Simulation summary

Q: What does GAM give for C6H6INO [P21, No. 4]?
A: The orientationally averaged effective hole mass (harmonic average) is 1.829 m_0.

Q: What does GGA-PBEsol give for Cs2SnPbSe6 [P1, No. 1]?
A: The orientationally averaged effective hole mass (harmonic average) is 1.621 m_0.